| crystal | symmetry | method | remark | Ba$_2$SnTiO$_6$–Ba$_2$ZrTiO$_6$ mixing energy (Amm2 endmembers as reference) [meV/atom] |
|---|---|---|---|---|
| Ba$_4$ZrSnTi$_2$O$_{12}$ | Pmm2 | PBE | doubtful: it includes the strain energy of another functional's geometry | -12.20 |